Computed values

LaScO3 in Pnma (on the lattice of LaLuO3) was studied in PBEsol, where its mean nearest-neighbor separation equals 2.212 Å and its Sc-site bond length averaged over the 6 nearest neighbours equals 2.174 Å. Within PBE+D3(BJ), Nb2Se3Te in P-3m1 (P-3m1 order with 20% unlike pairs) is found to have a density ρ of 7.094 g cm⁻³, a mean nearest-neighbor separation of 2.623 Å, a cell parameter a of 3.466 Å and a c-axis lattice parameter of 24.76 Å. A freestanding sheet of In2SbBr was studied in PBEsol, where its computed lowest direct bandgap equals 1.367 eV. ScBiTi2O6 in R3 was studied in MACE-MPA-0 (machine-learned potential), where its stiffness matrix element C44 equals 44.47 GPa, its Poisson's ratio (Voigt–Reuss–Hill average) equals 0.375, its polycrystalline longitudinal elastic wave velocity v_l equals 5.896 km s⁻¹, its S-wave velocity of the polycrystalline material equals 2.639 km s⁻¹ and its θ_D from elastic constants equals 386.5 K. Within PBE, ZrTa2Mn3Si6 in Immm is found to have a cell parameter a of 5.080 Å, a b of 7.731 Å and a c-axis lattice parameter of 16.87 Å. Mg3STe2 in I-4m2 was studied in MACE-MPA-0 (machine-learned potential), where its bulk elastic modulus equals 42 GPa. Within r²SCAN+rVV10, K5AgTe3 in P-62m is found to have an average electron effective mass of 0.27 mₑ. MoAs in I41md (+0.5% biaxial strain in the (001) plane) was studied in PBEsol, where its electronic density of states near the Fermi level (within about 0.2 eV) equals 0.700 states/eV per atom, its Fermi-surface average of v_F equals 3.472 10⁵ m/s, its strain energy per atom equals 0.783 meV atom⁻¹ and its avg. in-plane stress (+ = tension) equals 1.614 GPa.